Calculated properties

r2SCAN-L predicts that SrSi4O9 [P-6c2, hexagonal] (element: Si) has a change in average ²⁹Si NMR shielding with cell volume of 0.29 ppm per % and a largest silicon-29 shielding tensor span (σ33 − σ11) of 60 ppm.